Simulation summary

We ran DFT (r2SCAN) on La2PtCu (space group Amm2) and found that its electric field gradient (EFG) Vzz at copper nuclei is 3.40 ×10²¹ V/m², its electric field gradient asymmetry η at the copper nucleus is 0.73, its Cu quadrupolar coupling magnitude is 18.1 MHz and its highest nuclear quadrupole resonance frequency of copper is 9.82 MHz. When monoclinic ClPaRbSe₂ (space group P2₁/m, no. 11) is calculated with r²SCAN+rVV10, the computed Eg is 0.76 eV.